Calculated properties

When TiPtIn (P63/mmc) is calculated with DFT-LDA, the ΔE<sub>f</sub> is -0.62 eV/atom. When HfAg5 (P-62m) is calculated with DFT-LDA, the ΔE<sub>f</sub> is -0.03 eV/atom. When spinel ZnGa<sub>2</sub>O<sub>4</sub> is calculated with r2SCAN+rVV10, the ΔE<sub>f</sub> is -2.07 eV/atom. When cubic LiTiRhSn (F-43m) is calculated with RPA@r2SCAN, the ΔE<sub>f</sub> is -0.73 eV/atom. When tetragonal Cu<sub>2</sub>ZnGeTe<sub>4</sub> (I-42m) is calculated with DFT-LDA (remark: doubtful: it includes the strain energy of another functional's geometry), the ΔE<sub>f</sub> is -0.13 eV/atom. We ran r2SCAN-L on orthorhombic Ta<sub>2</sub>HfAl<sub>9</sub> (Fmmm) and found that its ΔE<sub>f</sub> is -0.37 eV/atom. When triclinic Cs<sub>2</sub>K<sub>2</sub>AgAuSb<sub>2</sub> (P-1) is calculated with DFT-LDA (remark: doubtful: it includes the strain energy of another functional's geometry), the ΔE<sub>f</sub> is -0.45 eV/atom. When tetragonal NbNi<sub>2</sub>Si<sub>3</sub> (P-4m2) is calculated with r2SCAN+rVV10, the ΔE<sub>f</sub> is -0.36 eV/atom. We ran PET-OMat-S (machine-learned potential) on HfTa2V3N6 (P-6m2) and found that its ΔE<sub>f</sub> is -1.15 eV/atom. We ran DFT-LDA on brownmillerite Ca<sub>2</sub>Al<sub>2</sub>O<sub>5</sub> and found that its ΔE<sub>f</sub> is -3.47 eV/atom. As measured, Ca2Al2O5 (phase not stated) has a formation enthalpy of -704 kcal/mol, or -3.39 eV/atom (298 K). When hexagonal CaNi<sub>3</sub>Al<sub>2</sub> (P6/mmm) is calculated with DFT-LDA, the ΔE<sub>f</sub> is -0.52 eV/atom. We ran HSE06 hybrid DFT on cubic V<sub>6</sub>IrGe (Pm-3) and found that its ΔE<sub>f</sub> is -0.50 eV/atom.